Calculated properties

formula	system	method	remark	pairing energy (energy released on pairing) for Ca$_{Hf}^{×}$ + Mg$_{Hf}^{×}$ ⇌ (Ca$_{Hf}$-Mg$_{Hf}$)$^{×}$ [eV]
baddeleyite-type hafnium oxide	Mg–Ca defect pair (MgHf–CaHf)	PBE0	the host may rearrange around Ca_Hf–Mg_Hf(0); the host may rearrange around Ca_Hf(0)	1.07